Relaxed structures from a DFT study of these cases:
- a 2-atom Fe cluster on a free monolayer of MoS2, with one top S in 16 missing
- a single Fe adatom on a free monolayer of MoS2, with one top S in 16 missing
- a 3-atom Fe cluster on a free monolayer of MoS2, with one top S in 16 missing
- a 4-atom Fe cluster on a free monolayer of MoS2, with one top S in 16 missing
- a 5-atom Fe cluster on a free monolayer of MoS2, with one top S in 16 missing
- a 6-atom Fe cluster on a free monolayer of MoS2, with one top S in 16 missing

They can include metastable forms and reference structures, such as a clean host or a free molecule. Learned potentials proposed many of the starting structures, and made any amorphous part.

A slab (Fe3Mo16S31, net moment 8 μB), relaxed in r2SCAN+rVV10 with the first atom held:
50
Lattice="12.6927 0 0 -6.3464 10.9922 0 0 0 21.7" pbc="T T F"
S 1.587 0.916 2.052
S 11.075 0.921 2.048
S 3.12 9.101 2.049
S 6.331 9.126 2.034
S 4.749 0.892 2.12
S 7.914 0.892 2.12
S -0.016 3.64 2.11
S 3.172 3.632 2.128
S 6.331 3.636 2.135
S 9.489 3.633 2.129
S -1.599 6.367 2.108
S 1.565 6.366 2.106
S 4.752 6.379 2.117
S 7.91 6.381 2.117
S -3.155 9.103 2.054
S -0.016 9.124 2.105
Mo -4.772 10.053 3.547
Mo 4.735 10.054 3.538
Mo -0.015 1.78 3.63
Mo 6.329 7.358 3.632
Mo 3.151 1.79 3.67
Mo 6.331 1.8 3.686
Mo 9.511 1.79 3.67
Mo -1.605 4.543 3.672
Mo 1.574 4.543 3.671
Mo 4.752 4.547 3.691
Mo 7.908 4.549 3.692
Mo -3.182 7.301 3.657
Mo -0.016 7.291 3.663
Mo 3.15 7.3 3.653
Mo -1.606 10.039 3.653
Mo 1.576 10.038 3.652
S 1.517 0.8 5.196
S 11.145 0.797 5.193
S 4.736 0.868 5.224
S 7.927 0.867 5.223
S -0.015 3.604 5.209
S 3.15 3.62 5.233
S 9.51 3.62 5.233
S -1.6 6.381 5.219
S 1.57 6.381 5.218
S 4.748 6.436 5.223
S 7.909 6.438 5.219
S -3.252 9.136 5.175
S -0.015 9.126 5.214
S 3.225 9.134 5.173
S 6.33 3.63 5.251
Fe 6.319 9.581 5.553
Fe 6.323 7.48 6.519
Fe 6.543 9.155 7.914

A slab (Fe3Mo16S31, net moment 8 μB), relaxed in r2SCAN+rVV10 with the first atom held:
50
Lattice="12.6927 0 0 -6.3464 10.9922 0 0 0 21.7" pbc="T T F"
S 1.587 0.916 2.052
S 10.999 0.905 1.96
S -0.008 3.742 1.988
S 7.859 0.924 2.119
S 3.165 3.644 2.124
S 6.302 3.655 2.139
S 9.467 3.675 2.079
S -1.598 6.416 2.071
S 1.574 6.433 2.096
S 4.745 6.409 2.108
S 7.881 6.406 2.079
S -3.191 9.172 2.096
S -0.043 9.189 2.132
S 3.127 9.151 2.072
S 6.359 9.166 2.062
S 4.7 0.933 2.174
Mo -0.079 1.853 3.431
Mo 4.769 10.084 3.548
Mo 9.486 1.838 3.618
Mo -1.602 4.569 3.611
Mo 1.571 4.582 3.63
Mo -3.202 7.295 3.61
Mo 6.325 7.37 3.635
Mo -4.818 10.118 3.627
Mo 3.078 1.826 3.7
Mo 6.312 1.843 3.71
Mo 4.734 4.589 3.689
Mo 7.899 4.59 3.661
Mo -0.024 7.332 3.652
Mo 3.166 7.339 3.652
Mo -1.633 10.076 3.698
Mo 1.573 10.085 3.672
S 11.17 0.887 5.113
S 0.014 3.566 5.124
S 7.941 0.923 5.223
S 3.103 3.667 5.231
S 6.33 3.691 5.245
S 9.514 3.664 5.185
S -1.609 6.381 5.181
S 1.567 6.412 5.194
S 4.762 6.48 5.223
S 7.891 6.457 5.2
S -3.248 9.058 5.207
S -0.015 9.153 5.228
S 3.252 9.175 5.184
S 4.693 0.939 5.288
Fe 0.793 0.913 5.585
Fe 6.38 9.526 5.592
Fe 2.835 0.047 6.215
S -5.402 10.645 7.429

A slab (Fe3Mo16S31, net moment 6 μB), relaxed in PBEsol with the first atom held:
50
Lattice="12.6927 0 0 -6.3464 10.9922 0 0 0 21.7" pbc="T T F"
S 1.587 0.916 2.052
S 4.762 0.867 2.032
S 7.963 0.867 2.031
S 11.139 0.919 2.049
S 3.181 3.628 2.044
S 6.363 3.639 2.032
S 9.547 3.628 2.042
S 7.996 6.362 2.046
S -3.126 9.083 2.046
S 0.017 9.106 2.042
S 3.16 9.082 2.049
S 0.017 3.617 2.073
S -1.574 6.373 2.072
S 1.609 6.373 2.073
S 4.733 6.364 2.052
S 6.364 9.118 2.251
Mo 3.188 1.812 3.592
Mo 6.363 1.79 3.561
Mo 9.537 1.813 3.59
Mo -1.567 4.54 3.613
Mo 1.601 4.54 3.614
Mo 4.758 4.529 3.592
Mo 7.971 4.529 3.59
Mo 6.368 7.135 3.635
Mo -3.134 7.274 3.647
Mo 0.017 7.283 3.613
Mo -1.551 10.021 3.59
Mo 1.584 10.023 3.59
Mo -4.611 10.106 3.635
Mo 4.644 10.111 3.634
Mo 0.016 1.818 3.651
Mo 3.166 7.273 3.651
S 4.799 0.886 5.113
S 7.928 0.887 5.113
S 6.365 3.597 5.113
S 9.535 3.622 5.15
S 1.653 0.946 5.226
S 11.072 0.948 5.225
S 0.017 3.647 5.178
S 3.192 3.621 5.151
S 4.74 6.292 5.226
S 7.99 6.291 5.225
S -1.55 6.359 5.175
S 1.582 6.358 5.178
S -3.068 9.123 5.225
S 0.017 9.12 5.15
S 3.101 9.126 5.226
Fe 5.22 8.458 5.431
Fe 7.503 8.46 5.45
Fe 6.364 10.439 5.433

A slab (Fe3Mo16S31, net moment 6 μB), relaxed in rev-vdW-DF2 with the first atom held:
50
Lattice="12.6927 0 0 -6.3464 10.9922 0 0 0 21.7" pbc="T T F"
S 1.587 0.916 2.052
S 4.761 0.882 2.018
S 7.963 0.882 2.017
S 11.139 0.92 2.046
S 3.181 3.642 2.031
S 9.545 3.644 2.029
S 6.362 3.655 2.018
S 4.744 6.386 2.047
S 7.982 6.386 2.045
S -3.138 9.106 2.043
S 0.017 9.123 2.029
S 3.173 9.106 2.047
S 0.017 3.63 2.063
S -1.576 6.39 2.062
S 1.611 6.389 2.063
S 6.363 9.134 2.246
Mo 3.189 1.825 3.6
Mo 6.363 1.806 3.567
Mo 9.536 1.827 3.597
Mo 4.759 4.545 3.599
Mo 7.968 4.545 3.598
Mo -1.568 4.555 3.621
Mo 1.601 4.555 3.622
Mo 0.017 7.3 3.621
Mo -1.553 10.039 3.598
Mo 1.585 10.04 3.597
Mo 0.014 1.83 3.659
Mo 6.362 7.17 3.66
Mo -3.136 7.293 3.654
Mo 3.17 7.29 3.658
Mo -4.625 10.111 3.661
Mo 4.661 10.119 3.659
S 4.801 0.903 5.141
S 7.926 0.904 5.14
S 6.364 3.611 5.14
S 3.193 3.636 5.177
S 9.533 3.637 5.176
S 0.016 3.661 5.205
S -1.551 6.376 5.202
S 1.583 6.375 5.204
S 0.017 9.137 5.176
S 1.657 0.966 5.26
S 11.066 0.97 5.259
S 4.736 6.3 5.261
S 7.991 6.302 5.257
S -3.06 9.14 5.259
S 3.095 9.143 5.257
Fe 5.219 8.472 5.53
Fe 7.506 8.475 5.545
Fe 6.362 10.456 5.528

A slab (Fe3Mo16S31, net moment 8 μB), relaxed in PBEsol with the first atom held:
50
Lattice="12.6927 0 0 -6.3464 10.9922 0 0 0 21.7" pbc="T T F"
S 1.587 0.916 2.052
S 11.086 1.071 1.893
S 3.036 9.11 1.893
S 6.328 9.178 1.949
S 7.882 0.953 2.017
S -0.008 3.704 2.03
S 9.472 3.717 2.03
S -1.608 6.431 2.024
S 1.553 6.409 2.03
S -0.063 9.185 2.029
S 4.721 0.945 2.067
S 3.168 3.673 2.08
S 6.31 3.694 2.067
S 4.764 6.422 2.051
S 7.893 6.453 2.057
S -3.221 9.186 2.057
Mo 4.639 10.154 3.275
Mo -0.015 1.85 3.548
Mo 9.499 1.86 3.541
Mo 3.155 7.341 3.548
Mo 1.559 10.091 3.54
Mo 3.149 1.839 3.629
Mo 6.321 1.855 3.604
Mo -1.611 4.601 3.576
Mo 1.566 4.599 3.598
Mo 4.747 4.608 3.628
Mo 7.897 4.608 3.602
Mo -3.185 7.343 3.589
Mo -0.025 7.349 3.576
Mo 6.311 7.425 3.573
Mo -4.854 10.067 3.575
Mo -1.621 10.105 3.6
S 11.126 0.824 5.018
S 3.268 9.199 5.017
S 7.936 0.922 5.102
S -0.031 3.668 5.118
S 9.503 3.665 5.12
S -1.592 6.422 5.129
S 1.573 6.447 5.118
S -0.001 9.184 5.119
S 1.501 0.866 5.161
S 4.743 0.93 5.165
S 3.143 3.689 5.167
S 6.331 3.684 5.165
S 4.764 6.52 5.161
S 7.935 6.474 5.16
S -3.213 9.139 5.16
Fe 5.679 9.553 5.373
Fe 6.517 7.73 6.342
Fe -5.024 9.69 6.351

A slab (Fe3Mo16S31, net moment 8 μB), relaxed in rev-vdW-DF2 with the first atom held:
50
Lattice="12.6927 0 0 -6.3464 10.9922 0 0 0 21.7" pbc="T T F"
S 1.587 0.916 2.052
S 11.069 0.925 2.041
S 3.108 9.109 2.032
S 6.327 9.131 2.035
S 4.745 0.904 2.113
S 7.908 0.906 2.112
S -0.021 3.644 2.108
S 3.173 3.647 2.126
S 9.481 3.643 2.13
S 6.328 3.653 2.134
S -1.608 6.373 2.105
S 1.56 6.371 2.099
S 4.767 6.402 2.129
S 7.893 6.399 2.129
S -3.164 9.111 2.052
S -0.025 9.128 2.092
Mo 4.719 10.054 3.535
Mo -0.016 1.779 3.636
Mo 1.565 10.046 3.65
Mo -4.78 10.056 3.567
Mo 3.149 1.8 3.676
Mo 6.327 1.812 3.691
Mo 9.508 1.794 3.676
Mo -1.609 4.549 3.682
Mo 1.57 4.55 3.678
Mo 4.751 4.564 3.705
Mo 7.902 4.562 3.706
Mo -3.186 7.311 3.669
Mo -0.021 7.299 3.666
Mo 3.143 7.312 3.656
Mo 6.331 7.389 3.674
Mo -1.608 10.048 3.654
S 1.516 0.801 5.218
S 11.148 0.788 5.21
S 4.732 0.877 5.241
S 7.92 0.873 5.238
S -0.019 3.606 5.226
S -1.601 6.389 5.24
S 1.563 6.39 5.233
S -0.02 9.135 5.226
S 3.209 9.145 5.183
S -3.248 9.151 5.194
S 3.146 3.629 5.253
S 6.325 3.64 5.276
S 9.507 3.623 5.253
S 7.917 6.448 5.254
S 4.728 6.454 5.256
Fe 6.282 9.642 5.552
Fe 6.321 7.523 6.495
Fe 6.922 9.224 7.739

A slab (Fe4Mo16S31, net moment 12 μB), relaxed in r2SCAN+rVV10 with the first atom held:
51
Lattice="12.6927 0 0 -6.3464 10.9922 0 0 0 21.7" pbc="T T F"
S 1.587 0.916 2.052
S 11.116 0.988 1.93
S 3.097 9.075 1.935
S 4.733 0.921 2.041
S 7.917 0.896 2.019
S 6.304 3.638 2.039
S 9.52 3.655 2.027
S -0.016 9.126 2.03
S 6.345 9.13 1.976
S 3.157 3.643 2.092
S -0.01 3.673 2.065
S -1.61 6.401 2.069
S 1.554 6.377 2.067
S 4.735 6.366 2.051
S 7.916 6.396 2.051
S -3.203 9.145 2.058
Mo 4.695 10.095 3.369
Mo -0.003 1.818 3.592
Mo 3.16 1.804 3.639
Mo 6.335 1.81 3.594
Mo 9.524 1.806 3.56
Mo 7.904 4.52 3.572
Mo -1.611 4.566 3.621
Mo 1.568 4.564 3.637
Mo 4.752 4.559 3.636
Mo -3.196 7.311 3.603
Mo -0.021 7.316 3.622
Mo 3.164 7.297 3.593
Mo 6.288 7.335 3.563
Mo 1.591 10.045 3.562
Mo -4.839 10.087 3.573
Mo -1.576 10.089 3.574
S 11.133 0.81 5.086
S 7.947 0.882 5.117
S 9.496 3.609 5.141
S 7.866 6.317 5.142
S -3.155 9.226 5.142
S 0.013 9.167 5.142
S 3.264 9.152 5.084
S 1.516 0.852 5.217
S 4.768 0.898 5.166
S -0.029 3.637 5.17
S 3.158 3.644 5.196
S 6.342 3.623 5.164
S -1.624 6.408 5.201
S 1.575 6.411 5.17
S 4.766 6.46 5.21
Fe 5.867 9.409 5.42
Fe 6.607 7.567 6.533
Fe -4.862 9.691 6.54
Fe -3.715 7.614 6.57

A slab (Fe4Mo16S31, net moment 12 μB), relaxed in r2SCAN+rVV10 with the first atom held:
51
Lattice="12.6927 0 0 -6.3464 10.9922 0 0 0 21.7" pbc="T T F"
S 1.587 0.916 2.052
S 11.096 1.046 1.91
S 3.075 9.138 1.91
S 4.731 0.954 2.047
S 7.89 0.964 1.996
S 0.014 3.693 2.016
S 6.319 3.704 2.047
S 9.49 3.719 2.005
S -1.58 6.43 1.997
S 1.587 6.418 2.016
S 7.919 6.451 2.03
S -3.194 9.187 2.03
S -0.043 9.192 2.005
S 6.345 9.184 1.976
S 3.183 3.68 2.067
S 4.779 6.446 2.052
Mo 4.666 10.152 3.332
Mo 9.503 1.871 3.53
Mo 1.564 10.105 3.53
Mo 3.164 1.845 3.623
Mo -0.018 1.851 3.556
Mo 6.329 1.864 3.594
Mo -1.588 4.602 3.561
Mo 1.585 4.604 3.595
Mo 4.764 4.615 3.623
Mo 7.916 4.609 3.588
Mo -3.154 7.339 3.566
Mo 0 7.352 3.561
Mo 3.166 7.367 3.556
Mo 6.371 7.419 3.582
Mo -4.805 10.042 3.582
Mo -1.6 10.11 3.588
S 7.939 0.935 5.103
S 11.105 0.875 5.054
S -0.016 3.675 5.123
S 9.522 3.675 5.116
S -1.565 6.422 5.117
S 1.589 6.454 5.123
S 7.978 6.459 5.144
S -3.171 9.132 5.144
S 0.011 9.186 5.116
S 3.227 9.216 5.055
S 1.526 0.87 5.169
S 4.757 0.933 5.162
S 3.16 3.695 5.169
S 6.35 3.692 5.162
S 4.788 6.521 5.169
Fe 5.609 9.608 5.605
Fe 6.544 7.678 6.417
Fe -4.945 9.763 6.417
Fe 6.005 9.38 7.937

A slab (Fe4Mo16S31, net moment 12 μB), relaxed in r2SCAN+rVV10 with the first atom held:
51
Lattice="12.6927 0 0 -6.3464 10.9922 0 0 0 21.7" pbc="T T F"
S 1.587 0.916 2.052
S 11.119 1.043 1.898
S 3.106 9.119 1.92
S 4.731 0.948 2.029
S 7.916 0.937 1.991
S 0.008 3.709 2.041
S 6.317 3.679 2.018
S 9.533 3.701 2
S -1.586 6.439 2.049
S 1.579 6.418 2.048
S 4.767 6.42 2.039
S 7.949 6.418 2.019
S -0.009 9.165 2.013
S 6.351 9.162 1.953
S 3.169 3.67 2.074
S -3.199 9.18 2.053
Mo 4.706 10.166 3.332
Mo 9.526 1.854 3.527
Mo 6.381 7.37 3.542
Mo 1.599 10.092 3.538
Mo 3.164 1.83 3.625
Mo 6.339 1.848 3.572
Mo -0.012 1.854 3.567
Mo -1.594 4.602 3.597
Mo 1.585 4.6 3.615
Mo 4.769 4.597 3.609
Mo 7.924 4.558 3.553
Mo -3.181 7.334 3.589
Mo 0.002 7.354 3.603
Mo 3.182 7.352 3.572
Mo -4.857 10.068 3.586
Mo -1.566 10.119 3.566
S 7.954 0.928 5.092
S 11.125 0.861 5.063
S 9.514 3.644 5.118
S -0.013 3.671 5.146
S 6.351 3.66 5.141
S 7.912 6.34 5.145
S 1.602 6.449 5.149
S 0.033 9.204 5.126
S 3.287 9.213 5.053
S 1.512 0.869 5.196
S 4.776 0.934 5.152
S 3.174 3.68 5.172
S -1.596 6.438 5.179
S 4.816 6.507 5.161
S -3.132 9.248 5.151
Fe 5.869 9.454 5.408
Fe 6.64 7.607 6.507
Fe -4.848 9.708 6.546
Fe -3.688 7.643 6.58

A slab (Fe4Mo16S31, net moment 14 μB), relaxed in r2SCAN+rVV10 with the first atom held:
51
Lattice="12.6927 0 0 -6.3464 10.9922 0 0 0 21.7" pbc="T T F"
S 1.587 0.916 2.052
S 4.767 0.905 2
S 7.957 0.904 2.001
S 0.02 3.638 2.043
S 3.186 3.657 2.013
S 6.361 3.666 1.999
S 9.543 3.654 2.008
S -1.572 6.405 2.032
S 1.62 6.41 2.044
S 4.754 6.414 2.049
S 7.967 6.405 2.033
S -3.149 9.137 2.034
S 0.022 9.147 2.008
S 11.14 0.907 2.058
S 3.199 9.139 2.058
S 6.365 9.152 2.157
Mo 6.361 1.825 3.546
Mo 0.014 1.831 3.623
Mo 3.201 1.836 3.57
Mo 9.524 1.837 3.568
Mo -1.567 4.57 3.582
Mo 1.605 4.571 3.588
Mo 4.77 4.556 3.569
Mo 7.958 4.557 3.563
Mo -3.142 7.312 3.601
Mo 0.019 7.318 3.582
Mo 3.18 7.32 3.622
Mo 6.38 7.257 3.598
Mo -4.679 10.082 3.603
Mo -1.552 10.068 3.564
Mo 1.586 10.072 3.568
Mo 4.733 10.094 3.632
S 4.798 0.917 5.107
S 7.925 0.923 5.107
S 6.365 3.634 5.106
S 3.194 3.654 5.133
S 9.533 3.657 5.128
S -1.555 6.395 5.141
S 0.015 9.154 5.128
S 1.655 0.953 5.2
S 11.06 0.979 5.215
S 0.017 3.674 5.152
S 4.763 6.338 5.198
S 7.984 6.337 5.196
S 1.588 6.395 5.152
S -3.078 9.155 5.199
S 3.096 9.172 5.215
Fe 7.487 8.505 5.729
Fe 5.177 8.495 5.859
Fe 6.341 10.514 5.875
Fe 6.351 9.15 7.799

A slab (Fe4Mo16S31, net moment 10 μB), relaxed in r2SCAN+rVV10 with the first atom held:
51
Lattice="12.6927 0 0 -6.3464 10.9922 0 0 0 21.7" pbc="T T F"
S 1.587 0.916 2.052
S 11.1 0.847 2.137
S 4.765 0.871 2.119
S 7.938 0.916 2.065
S 0.006 3.649 2.12
S 3.173 3.622 2.119
S 6.352 3.619 2.125
S 9.507 3.651 2.125
S -1.595 6.368 2.123
S 1.616 6.391 2.13
S 7.886 6.401 2.147
S -3.145 9.093 2.06
S -0.029 9.095 2.063
S 4.758 6.388 2.174
S 3.211 9.119 2.158
S 6.296 9.126 2.171
Mo 1.556 10.046 3.563
Mo -4.723 10.059 3.556
Mo 0.014 1.802 3.653
Mo 3.164 1.779 3.666
Mo 6.359 1.777 3.674
Mo 9.508 1.806 3.664
Mo -1.59 4.548 3.68
Mo 4.761 4.497 3.676
Mo 1.598 4.556 3.683
Mo 7.919 4.558 3.691
Mo -3.19 7.293 3.672
Mo 0.008 7.288 3.664
Mo 3.153 7.317 3.72
Mo 6.333 7.328 3.737
Mo -1.587 10.022 3.658
Mo 4.746 10.046 3.751
S 1.548 0.813 5.205
S 7.978 0.803 5.207
S 4.758 0.858 5.214
S 11.12 0.951 5.215
S 0.011 3.636 5.223
S 3.163 3.592 5.232
S 6.356 3.593 5.239
S 9.509 3.639 5.231
S 4.739 6.281 5.245
S -1.589 6.384 5.221
S -3.238 9.124 5.205
S 0.065 9.116 5.205
S 1.578 6.412 5.26
S 7.929 6.417 5.264
Fe 6.601 9.395 5.605
Fe 2.789 9.274 5.669
Fe 4.783 8.159 6.302
Fe 4.672 10.387 6.746
S 3.448 8.973 7.889

A slab (Fe4Mo16S31, net moment 12 μB), relaxed in PBEsol with the first atom held:
51
Lattice="12.6927 0 0 -6.3464 10.9922 0 0 0 21.7" pbc="T T F"
S 1.587 0.916 2.052
S 11.123 1.041 1.903
S 3.11 9.108 1.926
S 4.733 0.947 2.027
S 7.924 0.926 1.999
S 0.001 3.709 2.044
S 6.313 3.667 2.015
S 9.537 3.692 2.004
S 4.756 6.404 2.032
S 7.945 6.415 2.018
S -0.002 9.157 2.019
S 6.358 9.152 1.953
S 3.163 3.665 2.073
S -1.592 6.437 2.058
S 1.568 6.41 2.05
S -3.205 9.181 2.054
Mo 4.717 10.156 3.328
Mo 9.532 1.848 3.526
Mo 7.92 4.548 3.543
Mo 6.358 7.354 3.523
Mo 1.606 10.081 3.54
Mo 3.165 1.826 3.617
Mo 6.342 1.839 3.564
Mo -0.009 1.854 3.562
Mo -1.6 4.601 3.596
Mo 1.58 4.595 3.611
Mo 4.766 4.588 3.599
Mo -3.189 7.337 3.584
Mo -0.004 7.348 3.602
Mo 3.178 7.334 3.566
Mo -4.858 10.077 3.575
Mo -1.564 10.118 3.558
S 3.308 9.196 5.034
S 11.139 0.846 5.053
S 4.778 0.931 5.136
S 7.957 0.92 5.08
S 9.508 3.639 5.106
S -0.017 3.669 5.136
S 6.35 3.651 5.124
S 7.898 6.325 5.116
S 1.595 6.441 5.137
S 4.804 6.496 5.144
S 0.033 9.2 5.114
S -3.127 9.257 5.122
S 1.513 0.874 5.18
S 3.173 3.673 5.155
S -1.612 6.441 5.171
Fe 5.82 9.485 5.414
Fe 6.602 7.597 6.349
Fe -3.734 7.664 6.446
Fe -4.854 9.744 6.394

A slab (Fe4Mo16S31, net moment 12 μB), relaxed in rev-vdW-DF2 with the first atom held:
51
Lattice="12.6927 0 0 -6.3464 10.9922 0 0 0 21.7" pbc="T T F"
S 1.587 0.916 2.052
S 11.12 1.042 1.901
S 3.114 9.125 1.922
S 7.921 0.939 1.992
S 4.735 0.951 2.026
S 0.005 3.714 2.037
S 6.321 3.68 2.015
S 9.532 3.704 2.001
S 1.577 6.422 2.042
S 4.77 6.422 2.035
S 7.947 6.428 2.026
S -0.007 9.17 2.013
S 6.356 9.163 1.958
S 3.169 3.673 2.067
S -1.592 6.447 2.052
S -3.204 9.185 2.06
Mo 4.717 10.165 3.353
Mo 9.53 1.857 3.54
Mo 3.167 1.834 3.631
Mo 6.343 1.85 3.581
Mo -0.011 1.861 3.576
Mo -1.595 4.607 3.607
Mo 1.584 4.604 3.62
Mo 4.77 4.598 3.614
Mo 7.923 4.562 3.567
Mo -3.183 7.343 3.611
Mo 0.001 7.357 3.611
Mo 3.181 7.351 3.579
Mo 6.373 7.374 3.557
Mo -4.858 10.075 3.605
Mo -1.565 10.124 3.578
Mo 1.603 10.093 3.551
S 7.957 0.93 5.115
S 11.134 0.864 5.092
S 9.515 3.647 5.142
S 0.036 9.205 5.148
S 3.294 9.209 5.075
S 1.518 0.89 5.215
S 4.778 0.94 5.173
S -0.012 3.679 5.166
S 3.174 3.684 5.187
S 6.35 3.662 5.162
S 7.909 6.339 5.173
S -1.593 6.441 5.202
S 1.6 6.45 5.168
S 4.802 6.501 5.179
S -3.126 9.256 5.173
Fe 5.847 9.479 5.452
Fe 6.595 7.602 6.462
Fe -4.853 9.764 6.501
Fe -3.737 7.678 6.581

A slab (Fe4Mo16S31, net moment 10 μB), relaxed in PBEsol with the first atom held:
51
Lattice="12.6927 0 0 -6.3464 10.9922 0 0 0 21.7" pbc="T T F"
S 1.587 0.916 2.052
S 4.759 0.894 2.045
S 7.954 0.894 2.045
S 6.357 3.654 2.043
S 11.125 0.917 2.052
S 0.01 3.64 2.084
S 3.175 3.651 2.055
S 9.538 3.651 2.055
S -1.589 6.406 2.088
S 1.611 6.407 2.088
S 4.755 6.395 2.056
S 7.958 6.395 2.056
S -3.167 9.13 2.06
S 0.01 9.138 2.057
S 3.188 9.13 2.06
S 6.356 9.144 2.129
Mo 0.01 1.809 3.634
Mo 3.181 1.826 3.601
Mo 6.357 1.813 3.581
Mo 9.532 1.826 3.601
Mo -1.579 4.565 3.622
Mo 1.599 4.564 3.622
Mo 4.761 4.556 3.597
Mo 7.953 4.556 3.597
Mo -3.18 7.314 3.637
Mo 0.01 7.318 3.623
Mo 3.2 7.315 3.638
Mo 6.357 7.265 3.588
Mo -4.727 10.098 3.595
Mo -1.573 10.056 3.598
Mo 1.593 10.056 3.598
Mo 4.748 10.097 3.595
S 4.784 0.908 5.132
S 7.929 0.907 5.133
S 6.357 3.628 5.13
S 1.627 0.905 5.206
S 11.086 0.905 5.207
S 0.01 3.647 5.171
S 3.188 3.647 5.156
S 9.526 3.647 5.156
S -1.58 6.4 5.172
S 1.6 6.4 5.172
S 4.789 6.363 5.202
S 7.925 6.363 5.202
S -3.165 9.178 5.19
S 0.01 9.153 5.155
S 3.186 9.178 5.191
Fe 5.259 8.492 5.832
Fe 7.459 8.489 5.83
Fe 6.359 10.492 5.837
Fe 6.366 9.147 7.759

A slab (Fe4Mo16S31, net moment 10 μB), relaxed in rev-vdW-DF2 with the first atom held:
51
Lattice="12.6927 0 0 -6.3464 10.9922 0 0 0 21.7" pbc="T T F"
S 1.587 0.916 2.052
S 4.759 0.908 2.036
S 7.953 0.91 2.034
S 11.126 0.921 2.049
S 3.18 3.663 2.047
S 6.358 3.669 2.033
S 9.539 3.666 2.043
S 0.011 9.154 2.046
S 0.014 3.654 2.072
S -1.583 6.419 2.074
S 1.616 6.422 2.078
S 4.769 6.419 2.059
S 7.954 6.413 2.052
S -3.173 9.148 2.057
S 3.198 9.152 2.06
S 6.357 9.158 2.126
Mo 0.008 1.825 3.642
Mo 3.184 1.837 3.612
Mo 6.357 1.829 3.592
Mo 9.53 1.841 3.608
Mo -1.575 4.579 3.629
Mo 1.603 4.579 3.631
Mo 4.766 4.571 3.607
Mo 7.954 4.57 3.607
Mo -3.172 7.325 3.644
Mo 0.014 7.332 3.631
Mo 3.201 7.333 3.649
Mo 6.373 7.296 3.617
Mo -4.737 10.094 3.626
Mo -1.571 10.072 3.609
Mo 1.592 10.075 3.607
Mo 4.762 10.109 3.622
S 1.621 0.919 5.231
S 4.785 0.922 5.164
S 7.93 0.924 5.163
S 11.086 0.936 5.239
S 6.359 3.643 5.162
S 0.014 3.663 5.2
S 3.191 3.661 5.186
S 9.529 3.661 5.184
S -1.574 6.413 5.2
S 1.603 6.414 5.201
S 4.79 6.381 5.228
S 7.943 6.37 5.237
S -3.153 9.184 5.224
S 0.012 9.167 5.185
S 3.176 9.191 5.222
Fe 5.263 8.521 5.936
Fe 7.484 8.489 5.932
Fe 6.347 10.498 5.953
Fe 6.376 9.146 7.892

A slab (Fe5Mo16S31, net moment 16 μB), relaxed in r2SCAN+rVV10 with the first atom held:
52
Lattice="12.6927 0 0 -6.3464 10.9922 0 0 0 21.7" pbc="T T F"
S 1.587 0.916 2.052
S 7.917 0.911 1.915
S 11.151 0.996 1.927
S 6.308 3.675 1.895
S 9.573 3.701 1.877
S 7.988 6.447 1.913
S 3.148 9.16 1.937
S 4.739 0.922 1.958
S 0.034 3.693 1.991
S 3.174 3.704 1.978
S -1.554 6.46 1.986
S 1.603 6.458 2.01
S 4.762 6.46 1.969
S -3.203 9.209 2.047
S -0.009 9.178 1.993
S 6.371 9.21 2.018
Mo 9.498 1.879 3.433
Mo 7.941 4.549 3.402
Mo 4.699 10.137 3.433
Mo 3.213 1.88 3.535
Mo 6.344 1.85 3.476
Mo -1.578 4.609 3.512
Mo 4.781 4.619 3.507
Mo -3.15 7.345 3.526
Mo 6.386 7.335 3.484
Mo 1.597 10.095 3.517
Mo 0 1.882 3.561
Mo 1.603 4.622 3.552
Mo 0.013 7.366 3.566
Mo 3.199 7.379 3.552
Mo -4.789 10.079 3.634
Mo -1.572 10.12 3.557
S 7.935 0.961 5.022
S 6.375 3.677 5.016
S 9.497 3.675 5.007
S 7.939 6.27 5.003
S 4.804 0.971 5.085
S 10.99 0.982 5.054
S -0.001 3.718 5.096
S 3.215 3.724 5.089
S -1.583 6.421 5.126
S 1.616 6.454 5.108
S 4.847 6.482 5.143
S 0.033 9.206 5.107
S 3.248 9.202 5.104
S 1.67 0.996 5.153
S -3.135 9.194 5.173
Fe 5.869 9.02 5.408
Fe -0.02 0.129 6.164
Fe -3.522 7.369 6.465
Fe 6.759 7.24 6.61
Fe -4.81 9.326 6.729

A slab (Fe5Mo16S31, net moment 16 μB), relaxed in r2SCAN+rVV10 with the first atom held:
52
Lattice="12.6927 0 0 -6.3464 10.9922 0 0 0 21.7" pbc="T T F"
S 1.587 0.916 2.052
S 4.766 0.92 1.977
S 7.96 0.918 1.976
S 11.151 0.947 2.044
S 0.015 3.671 2.024
S 3.168 3.67 1.985
S 6.36 3.673 1.963
S 9.552 3.691 1.976
S -1.601 6.447 2.037
S 1.61 6.437 2.031
S 4.753 6.424 2.025
S 7.964 6.451 2.04
S 3.179 9.146 2.037
S -0.008 9.157 1.988
S -3.194 9.164 2.063
S 6.337 9.181 2.177
Mo 6.364 1.839 3.523
Mo 3.203 1.853 3.548
Mo 9.529 1.877 3.542
Mo 4.765 4.562 3.532
Mo 7.951 4.567 3.527
Mo 1.567 10.075 3.542
Mo 0.029 1.873 3.607
Mo -1.576 4.601 3.57
Mo 1.598 4.594 3.568
Mo -3.162 7.349 3.628
Mo 0.004 7.344 3.574
Mo 3.19 7.33 3.603
Mo 6.332 7.264 3.595
Mo -1.564 10.098 3.55
Mo 4.681 10.132 3.601
Mo -4.736 10.12 3.656
S 4.804 0.946 5.089
S 7.938 0.933 5.08
S 0.014 3.711 5.139
S 3.195 3.672 5.105
S 6.362 3.65 5.076
S 9.52 3.684 5.105
S -1.56 6.417 5.143
S 1.586 6.417 5.132
S 0.003 9.18 5.115
S 1.667 1.025 5.216
S 11.05 1.041 5.226
S 4.751 6.3 5.22
S 7.935 6.314 5.188
S -3.06 9.21 5.22
S 3.054 9.184 5.231
Fe 5.248 8.545 5.707
Fe 7.617 8.531 5.912
Fe 6.407 10.59 5.853
Fe 4.205 10.417 6.628
Fe 6.35 6.793 6.817
